DFT results

| compound | symmetry | case | functional | result |
|---|---|---|---|---|
| MoPAs | C2/m | - | optB86b-vdW | N(E) within ~0.2 eV of E_F 0.263 states/eV per atom |
| PtPdSn4 | P4/mmm | - | SOGGA | N(E) within ~0.2 eV of E_F 0.351 states/eV per atom |
| TiCr5 | C2/m | -2.4% biaxial strain in the (010) plane | LDA (VWN) | N(E) within ~0.2 eV of E_F 0.667 states/eV per atom |
| LiCu3 | Pm-3m | - | HSE06 hybrid DFT | N(E) within ~0.2 eV of E_F 0.294 states/eV per atom |
| Mn2CoGa | F-43m | (111) plane strained biaxially by +2.4% | HSE06 hybrid DFT | N(E) within ~0.2 eV of E_F 0.523 states/eV per atom; spin polarization around the Fermi energy -56.06 %; highest spin magnetic moment among all atomic sites 4.324 μ_B |
| ScPtCu2 | P4/mmm | at 10 GPa | mBEEF | N(E) within ~0.2 eV of E_F 0.557 states/eV per atom; Fermi velocity averaged over the Fermi surface 4.588 10⁵ m/s |
| Mo3Au2 | I4/mmm | on the lattice of Ta3Au2 | r²SCAN+SOC | N(E) within ~0.2 eV of E_F 0.669 states/eV per atom |
| RhB2 | Pmmn | - | r2SCAN meta-GGA | N(E) within ~0.2 eV of E_F 0.449 states/eV per atom; orientationally averaged unscreened plasma frequency 5.028 eV; bulk resistivity × MFP, directional mean 9.375 10⁻¹⁶ Ω m² |
| MgAu2ZnGa | P3m1 | - | r2SCAN meta-GGA | N(E) within ~0.2 eV of E_F 0.232 states/eV per atom |
| TiAgCu4 | F-43m | +3% shear, axes [001] and [110] | DFT-LDA | N(E) within ~0.2 eV of E_F 0.690 states/eV per atom |
| Sn2Si7C | R3m | - | OFR2 | N(E) within ~0.2 eV of E_F 0.098 states/eV per atom |
| HfZn3 | Pm-3m | - | SCAN | N(E) within ~0.2 eV of E_F 0.582 states/eV per atom; Fermi velocity averaged over the Fermi surface 5.053 10⁵ m/s |
| SrCuSi | P63/mmc | - | DFT (PBEsol) | N(E) within ~0.2 eV of E_F 0.699 states/eV per atom; orientationally averaged unscreened plasma frequency 4.856 eV; basal-plane Drude plasma energy ħω_p 5.891 eV; c-axis Drude plasma frequency 1.153 eV; bulk resistivity × MFP, directional mean 13.67 10⁻¹⁶ Ω m²; resistivity–mean free path product in the basal plane 9.472 10⁻¹⁶ Ω m² |
| ordered Sr1.5Ca0.5Ga | P4/mmm | - | WC | N(E) within ~0.2 eV of E_F 0.757 states/eV per atom |
| Sn6SiC | P3m1 | -0.75% biaxial strain in the (0001) plane | DFT-LDA | N(E) within ~0.2 eV of E_F 0.291 states/eV per atom |
| Sr2Ru2NiIrAs4 | C222 | -3.6% biaxial strain in the (010) plane | vdW-DF3-opt2 | N(E) within ~0.2 eV of E_F 0.493 states/eV per atom; E_strain 23.30 meV per atom; avg. in-plane stress (+ = tension) -5.584 GPa |